RPA@r2SCAN run on Ir3Te2 (iridium telluride) [R32, #155] finished: formation energy = 0.22 eV/atom
r2SCAN+rVV10 run on NiSb4Te7 [P-3m1, #164], 6 GPa finished: change in volume = -11.23 %
PET-OMat-S (machine-learned potential) run on NiAu5 [C2/m] finished: formation energy = 0.03 eV/atom
DFT (LDA) run on tin selenide, free-standing 2D crystal finished: ionization potential = 4.39 eV
BEEF-vdW run on Sr6FeCoC8 (strontium iron cobalt carbide) [P-1, #2], lattice fixed to that of Ba6FeCoC8 finished: magnetic moment = 0.04 μB/atom
HSE06+D3 run on carbon diselenide [Pnma, #62] finished: density = 2.826 g/cm³, mean distance to the nearest neighbour = 1.688 Å, lattice constant b = 7.118 Å, lattice constant c = 6.035 Å, mean distance from the Se site to its first shell of neighbours = 1.688 Å
DFT (PBEsol) run on TiNbSn2As2 [P4mm], +4.5% biaxial strain in the (001) plane finished: density of states within about 0.2 eV of the Fermi level = 0.485 states/eV per atom, energy relative to the unstrained cell = 55.52 meV/atom, mean in-plane stress, positive in tension = 9.020 GPa
PET-OMAD-S (machine-learned potential) run on Cu2ZrS3 (copper zirconium sulfide) [Cc, #9] finished: formation energy = -0.82 eV/atom
HISS run on Hf4CN2 [P1], P1 order with 75% unlike pairs finished: density of states within about 0.4 eV of the Fermi level = 0.228 states/eV per atom
DFT (r2SCAN) run on AgNiS2 (silver nickel sulfide) [P6_3/mmc, #194], +2.25% isotropic strain within the (0001) plane finished: reflectance at 589 nm = 49.66 %, refractive index at 589 nm = 3.141, extinction coefficient at 589 nm = 2.795, refractive index at 193 nm = 1.278, extinction coefficient at 193 nm = 1.106
hybrid DFT (HSE06) run on wurtzite-derived zinc silicon nitride finished: calculated smallest direct gap = 5.186 eV
DFT (r2SCAN) run on CoNiP (cobalt nickel phosphide) [P4/nmm, #129], -1.5% isotropic strain within the (100) plane finished: mean in-plane stress, positive in tension = -6.216 GPa
DFT (r2SCAN) run on palladium diphosphide [Pa-3, #205] finished: volume = 15.7 Å³/atom
GFN1-xTB (tight binding) run on AlB3N4 [Imm2, #44] (remark: doubtful: it relaxed to a cell whose proportions differ from the given one's by over 8%) finished: electron effective mass = 1.22 m_e
DFT (PBEsol) run on Cu2BiSbS2F4 [Amm2, #38] finished: calculated band gap = 1.78 eV
PET-MAD-S 1.6 (machine-learned potential) run on ScCuPb [P-62m], +0.8% biaxial strain in the (10-10) plane finished: volume = 20.1 Å³/atom